First-principles data

ZnMe2 adsorbed on hydroxylated β-Ga2O3(010), with 5.8 terminal OH and 5.8 bridging OH per nm², coverage 0.73 per nm², intact | r²SCAN+rVV10 (remark: not checked against measurements; at best metastable, as a reacted form is lower in r2SCAN+rVV10) | binding energy to the surface (negative if bound): -0.80 eV
CrB-type ScSi | TASK (remark: not checked against measurements) | combined area of the spin-up and spin-down Fermi surfaces: 20.0 Å⁻² | Fermi velocity averaged over the Fermi surface: 5.35 ×10⁵ m/s | electronic density of states at the Fermi energy, N(EF): 0.437 states/(eV atom)
non-crystalline InGaZnO4, Zn atom (neighbours O at 1.94, 1.95, 1.95 and 2.22 Å; nearest metal In at 2.92 Å; 4.21 Å from the defect) at an O vacancy (charge +1; the missing O was bonded to 2 Ga and 2 Zn; nearest metals Ga at 1.6 Å, Zn at 1.9 Å, Zn at 2.4 Å, Ga at 2.4 Å and Zn at 3.5 Å) | r²SCAN (remark: a learned potential made the glass; this form is never the stable one in HSE06) | s-like net spin within the atom's PAW radius: 0.003 electrons | p spin population ρp inside the atom's PAW sphere: 0.003 electrons | l = 2 spin population in the atom's PAW augmentation sphere: 0.001 electrons
amorphous Al2O3 with an amorphous ZrO2 overlayer, Zr atom (bonded to 5 O at 2.05 to 2.42 Å; 2.4 Å from the defect's centre; 2.0 Å into the amorphous ZrO2 from the interface) at an O vacancy (charge +1; spin moment 1 μB; 3.1 Å into the amorphous ZrO2 from the interface) in a stack | r²SCAN ΔSCF on HSE06 geometries (remark: atoms' shifts narrowly missed their lab check; one small model of the interface; the mean of any spin-split line; includes a wider rearrangement of the stack) | core-level shift (CLS) of Zr 3d from its mean binding energy inside the pristine (defect-free) amorphous ZrO2: -0.59 eV